DFT results

Task: estimate the PET-OMAD-S (machine-learned potential) result for Li7Mg (No. 187).
Answer: enthalpy of formation -0.01 eV atom⁻¹